First-principles data

Calculations on Rb3Na2NpF9 (space group P-3m1) with r2SCAN+U yield a sizes of spin moments (with spin-orbit coupling, Np) of 2.45 μB and a net spin moment (with spin-orbit coupling) of 2.87 μB per formula unit.
With r2SCAN+U, we obtain for Cs4NpO5 (space group I4) a sizes of spin moments (with spin-orbit coupling, Np) of 0.92 μB.